First-principles data

SOGGA run on ordered SnS0.25Se0.25Te0.5 (No. 160), +3.6% (11-20) biaxial strain finished: mean in-plane stress, positive in tension = 2.604 GPa
DFT-PBEsol run on ScIn2GaN4 (C2/m), +3% biaxial strain in the (010) plane, other dimensions held finished: mean in-plane stress, positive in tension = 11.42 GPa
TM run on CuAg3Cl4 (No. 121), +3.6% biaxial (100) strain at constant perpendicular cell length finished: mean in-plane stress, positive in tension = 2.535 GPa
BLYP run on Sn4Ge7Si (No. 156), -3% biaxial (0001) strain at constant perpendicular cell length finished: mean in-plane stress, positive in tension = -3.455 GPa
DFT-PBEsol run on Ba3Lu4O9 (R3), +2.4% biaxial strain in the (10-10) plane, other dimensions held finished: mean in-plane stress, positive in tension = 5.951 GPa
DFT-PBEsol run on GaIn2Te3 (No. 164), +2% biaxial (0001) strain at constant perpendicular cell length finished: mean in-plane stress, positive in tension = 1.898 GPa
DFT-r2SCAN run on SnInAg10 (No. 12), +1.5% (001) biaxial strain finished: mean in-plane stress, positive in tension = 0.463 GPa
DFT-PBEsol run on WSe3 (Pm-3m), +0.8% biaxial strain in the (001) plane finished: mean in-plane stress, positive in tension = 1.249 GPa
r2SCAN+D4 run on GaInNAs (No. 160), -2% (0001) biaxial strain finished: mean in-plane stress, positive in tension = -3.849 GPa
rev-vdW-DF2 run on ordered Zn0.5Hg0.5Se0.5Te0.5 (No. 156), +3% (001) biaxial strain finished: mean in-plane stress, positive in tension = 2.083 GPa
DFT-r2SCAN run on SnSi4Ge2C (No. 8), -3% (001) biaxial strain finished: mean in-plane stress, positive in tension = -4.722 GPa
DFT-r2SCAN run on eta-trimanganese dinitride, +1.5% (001) biaxial strain (remark: doubtful: two programs disagree under PBEsol) finished: mean in-plane stress, positive in tension = 4.466 GPa
DFT-r2SCAN run on SrV2O6 (strontium metavanadate) (No. 12), +2.4% (010) biaxial strain (remark: doubtful: two programs disagree under PBEsol) finished: mean in-plane stress, positive in tension = 1.513 GPa
DFT-HSE06 run on rhombohedral barium bismuth oxide, +1.5% (11-20) biaxial strain finished: mean in-plane stress, positive in tension = 2.116 GPa
vdW-DF-C09 run on WO3 (tungstia) (No. 113), -1.5% (100) biaxial strain finished: mean in-plane stress, positive in tension = -0.525 GPa
DFT-PBEsol run on SnCu3 (No. 194), -2% (0001) biaxial strain finished: mean in-plane stress, positive in tension = -3.235 GPa